| Compound | Space group | Method | Remark | Result |
|---|---|---|---|---|
| orthorhombic Gd2Cu2Tl | Cmmm, no. 65 | r2SCAN | - | unscreened free-carrier plasma energy ħω_p 4.41 eV; smallest eigenvalue of the unscreened plasma frequency tensor 3.45 eV; first (lowest) plasmon energy 11.57 eV; quasi-static Q_LSPR (−ε_1/ε_2) at 633 nm 0.12; solar energy absorption of an opaque layer 42 %; fraction of daylight transmitted by a 10-nm-thick film 31 % |
| B2 CaTe | - | r2SCAN+rVV10 shifted to the HSE06 gap | - | α_direct at λ = 589 nm 0.21 per μm; ideal PCE at 0.5 μm absorber thickness (direct transitions only) 1.3 % |
| orthorhombic Ba3Ge5 | Cmcm, no. 63 | r2SCAN | metallic, and in good metals electrons carry most of the heat | electronic thermal conductivity κ_e at room temperature estimated using the Wiedemann-Franz law 6.1 W m-1 K-1; bulk-to-shear modulus ratio 1.55; longitudinal acoustic velocity 3.63 km s⁻¹; transverse sound velocity 2.14 km s⁻¹; average sound speed v_avg 2.37 km s⁻¹; Debye characteristic temperature 229 K; minimum phonon thermal conductivity 0.46 W m-1 K-1 |
| tetragonal Y5IrS4 | I4/mmm, no. 139 | r2SCAN | - | σ_abs/V for a small spherical nanoparticle in water at λ = 400–700 nm 28 μm²/μm³; σ_abs/V for a small spherical nanoparticle in water at λ = 700–1350 nm 13 μm²/μm³ |